Computed values

DFT-PBEsol predicts that a substitutional Mn dopant in Rh (remark: this method missed its lab check) has a principal value of the isotropic elastic dipole tensor, P (positive = expansive) of -2.6 eV.

DFT-r2SCAN gives a substitutional Re dopant in diamond (C) (charge-state-specific ground-state geometry) an isotropic elastic dipole in charge state +1 with the Fermi level at the VBM (positive for lattice expansion) of 41.6 eV.

DFT-PBEsol gives a substitutional Ta dopant in Al (remark: this method missed its lab check) a principal value of the isotropic elastic dipole tensor, P (positive = expansive) of -0.1 eV.

DD-r2SCAN predicts that a complex of B substituting for C and B substituting for Si in 3C-SiC (charge-state-specific ground-state geometry) (remark: not checked against measurements) has an elastic dipole P at charge 0, with P_ij = P δ_ij (positive for expansion of the host) of 0.3 eV.